First-principles data

Cu2MoTe4 (No. 121) | DFT-HSE06 | calculated least direct gap 0.99 eV